Calculations on hexagonal Co12Ce2P7 [P-6, No. 174] with r²SCAN yield a ΔHf of -0.70 eV per atom.

Calculations on Sr8Bi11TaO38 [P2] with r²SCAN yield a ΔHf of -1.72 eV per atom.